[r2SCAN] hexagonal AuZr2C (P6_3/mmc, No. 194): calculated energy band gap = 0.00 eV
[r²SCAN+rVV10] rhombohedral Th2CaN3F (R-3m, No. 166): calculated energy band gap = 1.65 eV
[HSE06] orthorhombic Rb2O2 (Immm, No. 71): calculated energy band gap = 3.39 eV
[HSE06] trigonal Dy3CdO2B2H8Br4F (P3, No. 143) (remark: 4f levels left out): calculated energy band gap = 4.61 eV
[HSE06] Ba3PbSn4O12 (P4mm): calculated energy band gap = 2.63 eV
[HSE06] BaMgVN3 (Cmcm): calculated energy band gap = 0.73 eV
[r2SCAN] monoclinic Mn6Ge (C2/m, No. 12): calculated energy band gap = 0.00 eV
[evGW0] tetragonal CdMg7O8 (P4/mmm, No. 123): calculated energy band gap = 4.60 eV
[HSE06] LiHgAl3Si3O12 (P-1): calculated energy band gap = 4.24 eV
[HSE06] Ag23InBAs7S32 (Cm): calculated energy band gap = 1.15 eV
[r2SCAN] orthorhombic Ca2Sr2Ba2H7Cl4F (Pccm, No. 49): calculated energy band gap = 2.23 eV
[HSE06] orthorhombic Mg2SiO4 (Imma, No. 74): calculated energy band gap = 6.60 eV [measured: Mg2SiO4 (forsterite, olivine, Pnma): band gap = 8.8 eV (approximate)]